Computed values

## Mo<sub>5</sub>Ge<sub>3</sub> (110) [I4/mcm] grown on tin sesquisulfide (001) [Pnma]
r²SCAN+rVV10 results
shortest distance across: 2.35 Å
interface dipole: -0.54 eV

## crystalline titanium carbide/a-HfO<sub>2</sub>, with 7 interfacial O atoms per nm²
r2SCAN results
remark: a learned potential made the glass; this method failed its lab check
effective work function: 3.923 eV

## Pnma PtSi(100) on I4/mcm TlInTe2(110)
r²SCAN+rVV10 with HSE06 band edges results
remark: this method failed a lab check: a barrier's change between two metals on one substrate
electron barrier: 0.55 eV
hole barrier: 0.37 eV

## tantalum diboride (0001) [P6/mmm] grown on hafnium oxide (010) [Pbca]
r²SCAN+rVV10 results
remark: this method failed a lab check: work of separation
work of separation: 2.80 J/m²

## indium (101)/1L tin monoxide junction
r²SCAN+rVV10 with HSE06 band edges results
remark: this method failed a lab check: a barrier's change between two contacts, against spectra
electron barrier: 1.559 eV
hole barrier: 2.429 eV

## molybdenum trioxide (100) [Pnma] grown on cadmium diphosphide (100) [Pna2<sub>1</sub>]
r²SCAN+rVV10 results
work of separation: 0.65 J/m²
shortest distance across: 2.34 Å
interface dipole: 2.59 eV

## titanium nitride (001) deposited on baddeleyite-type hafnium oxide (001)
r²SCAN+rVV10 with HSE06 band edges results
electron barrier: 1.19 eV
experiment: TiN on HfO2: Schottky barrier for electrons 2.55 eV (film, thick HfO2 on thin SiO2, zero-field extrapolation, internal photoemission)

## film of titanium monosilicide on AlGaN<sub>2</sub> (000-1)
r2SCAN results
interface energy: 1.61 J/m²

## cadmium selenide (111)A [F-43m]/molybdenum disulfide (0001) [P6<sub>3</sub>/mmc] interface
r²SCAN+rVV10 with HSE06 band edges results
valence offset (film less substrate): 0.45 eV
conduction offset (film less substrate): 0.39 eV

## KNbO3/Ba0.5Pb0.5SnO3 on PrScO3(001)
a dielectric-dependent hybrid+SOC results
hole barrier from the first layer into the second: 0.088 eV
calculated first layer's gap: 2.821 eV
calculated second layer's gap: 3.124 eV

## CuPd(110) on SiO2(0001) (quartz structure)
r²SCAN+rVV10 results
spacing: 2.88 Å

## I4/mmm NbPd3(001) on F-43m AlAs(110)
r²SCAN+rVV10 results
remark: this method failed a lab check: work of separation
work of separation: 2.57 J/m²

## C2/m Ni3Sn4(001) on P-4m2 Si3Ge(110) [diamond structure (100)]
r²SCAN+rVV10 results
shortest distance across: 2.21 Å
interface dipole: -0.21 eV

## carbon (100) [Fd-3m] grown on Bi<sub>2</sub>TeO<sub>6</sub> (010) [Cmce]
r²SCAN+rVV10 results
shortest distance across: 1.22 Å

## film of indium on 3C-SiC (110)
r²SCAN with HSE06 band edges results
remark: this method failed its lab check
electron barrier: 0.70 eV
hole barrier: 1.53 eV
experiment: In on SiC (6H): Schottky barrier for electrons 0.84 eV (300 K, n-type, I-V)

## molybdenum (110) deposited on magnesium orthosilicate (100)
r²SCAN+rVV10 with HSE06 band edges results
electron barrier: 2.77 eV